Computed values

PBE run on Y2AuIn [No. 225] finished: volume = 25.3 Å³/atom
HSE06 run on spinel HgAl2Se4 finished: computed least direct gap = 1.46 eV